amorphous GaZnO_x (Ga/Zn = 5/1), Zn atom (bonded to 4 O; 3.05 Å from the defect) at interstitial H (charge +1; as a hydroxyl; nearest metals Ga at 2.4 Å, Zn at 2.6 Å, Ga at 2.6 Å, Zn at 3.1 Å and Ga at 3.1 Å) by DFT (r2SCAN) (remark: such values missed their lab check; a learned potential made the glass; includes a lasting rearrangement of the glass) => electric quadrupole interaction constant C_Q(⁶⁷Zn) -14.8 MHz, EFG asymmetry parameter η 0.62
reaction Rh(Me-amd)(CO)2* → Rh(CO)2* + Me-amd* on Rh(111) precovered with 11.4 Al per nm², 1.57 nm² cell, Me-amd: N,N'-dimethylacetamidinate by harmonic transition-state theory on RPBE//rev-vdW-DF2 (remark: the layer has a lower arrangement that the search missed; the surface itself rearranges; the search may have missed a lower arrangement of the layer; no saddle, as the path falls straight to the products; may be too fast, as any rise to the separated fragments isn't counted) => log10 of the reactive sticking probability at 300 °C 0.0